Pt3Al [Pm-3m], Sn substituting for Pt, 1 in 24 by SevenNet-0 (machine-learned potential) → substitution energy E_sub 0.17 eV